Simulation summary

| compound | case | theory | remark | A_iso(119Sn) of the atom with the highest spin population, q = +1 [MHz] |
|---|---|---|---|---|
| defect complex of Sn_In and H near the interface of amorphous HfO₂ on amorphous In₃GaZn₂O₈ | at a depth of 1.5 Å in amorphous In₃GaZn₂O₈ from interface 1 | HSE06 | one site in one model; this method missed its lab check | -13431.1 |
| defect complex of Sn_Ga and H near the interface of amorphous Al₂O₃ on amorphous InGa₃Zn₂O₈ | at a depth of 6.3 Å in amorphous InGa₃Zn₂O₈ from interface 1 | HSE06 | one site in one model; this method missed its lab check | -10514.0 |
| defect complex of Sn_Ga and H near the interface of amorphous HfO₂ on amorphous InGa₃Zn₂O₈ | at a depth of 1.4 Å in amorphous InGa₃Zn₂O₈ from interface 1 | HSE06 | one site in one model; the passivant doesn't stay bonded at the defect; this method missed its lab check | -14548.3 |